DFT results

* TaNbAsP (Cm): DFT (PBEsol) formation energy -0.87 eV/atom
* YAgSe2 (P-3m1): WC reciprocal of the direction-averaged inverse hole effective mass 0.306 mₑ
* InGaTe2 (P4/mmm), 1.5 GPa: HSEsol computed VBM–CBM gap 0.00 eV
* MgZnSSe (Pmm2), (001) in-plane biaxial strain of -1%: hybrid DFT (HSE06) average volume per atom 22.7 Å³ per atom
* CsNaOsO4 (I-4): DFT (PBEsol) formation energy -1.36 eV/atom
* Sc2ZrN3 (I4/mmm): DFT (r2SCAN) lowest q = 0 optical phonon frequency ν_opt (minus sign if imaginary) 206.7 cm-1
* Pb3Sn2Se4Te (R3m): DFT (PBEsol) lowest q = 0 optical phonon frequency ν_opt (minus sign if imaginary) 28.92 cm-1
* Sr2ScSbO6 (C2/m): PBE0-1/3 average volume per atom 12.8 Å³ per atom
* AlNbO4 (aluminum niobate) (P2_1/c): DFT (r2SCAN) average volume per atom 10.4 Å³ per atom
* TaNbPd2 (P4/mmm): hybrid DFT (HSE06) DOS within ~0.2 eV of EF 0.647 states/eV per atom
* ScAlN2 (P-3m1): SCAN computed VBM–CBM gap 0.64 eV
* SrMg2H6 (P4/mmm): DFT (r2SCAN) (remark: without LO-TO splitting) maximum zone-center phonon frequency (no LO-TO splitting) 1784 cm-1